First-principles data

formula	symmetry	case	functional	result	measured
H3InO3	R-3	-	r²SCAN	formation energy -1.38 eV atom⁻¹	H3InO3 (Im-3): formation enthalpy -895 kJ/mol, or -1.33 eV/atom (298 K)
Cu4S4Ti	I-42m	element: Cu	harmonic phonons in HSE06 (as a correction to r2SCAN's)	lowest HSE06 optical phonon frequency at Γ (negative if imaginary) 77 cm⁻¹; HSE06 highest zone-center phonon frequency without the non-analytical correction 439 cm⁻¹; HSE06-calculated lowest vibrational frequency among modes that double the unit cell (negative for an unstable mode) 48 cm⁻¹; minimum phonon frequency ω_min from the HSE06 hybrid functional (negative if imaginary, otherwise 0) 0 cm⁻¹; highest phonon wavenumber from the HSE06 hybrid functional 459 cm⁻¹; average phonon frequency (HSE06) 205 cm⁻¹	-